adsorbate-free Mo(110), surface Mo atom (bonded to 10 Mo, and to W of the adsorbate; level with the adsorbate-free surface's top heavy atom) beside the adsorbed product of the step WF5* → WF4* + F* (earlier: WF6 dissociates at its bond to F), coverage 0.89 per nm²
functional: r2SCAN+rVV10
remark: the product may have lower forms
Mo-Mo bond length (min): 2.64 Å
longest Mo–Mo bond length: 3.20 Å
surface–adsorbate Mo–W bond length: 2.49 Å